Calculated properties

[r2SCAN+rVV10//rev-vdW-DF2] solid In(C7H13N2)(Me)2 (C7H13N2 has SMILES CN=C(C)C=C(C)[N-]C), molecular crystal, space group P21212, hypothetical packing copied from the Al analogue (remark: the same calculation in rev-vdW-DF2 missed its lab check on differences between like compounds; the real compound may be bridged, and far less volatile): sublimation energy excluding zero-point and thermal contributions = 104.6 kJ mol⁻¹, ΔH_subl at T = 298 K = 98.0 kJ mol⁻¹